Computed values

* α-quartz germanium oxide [P3$_{1}$21], phosphorus–yttrium defect pair ($\mathrm{P_{Ge}}$–$\mathrm{Y_{Ge}}$), charge +1, spin 1/2, about C1 symmetry, nucleus: Ge with 4 O at 1.71 to 1.77 Å, 4.04 Å from the atom with the most spin: PBEsol on HSE06 geometries (remark: a lower, rearranged state exists) ⁷³Ge quadrupolar coupling constant 25.2 MHz, atomic spin population (Voronoi partitioning) 0.000 electrons